Calculated properties

Task: estimate the PBE+U result for orthorhombic TiSiO4 [Cmmm, #65].
Answer: softest optical mode frequency at q = 0 (negative if unstable) 153.8 cm-1

Task: estimate the r2SCAN result for SnSiO4 [Cmmm] (-3% biaxial strain in the (001) plane, other dimensions held).
Answer: softest optical mode frequency at q = 0 (negative if unstable) 97.46 cm-1 and average high-frequency dielectric constant 3.611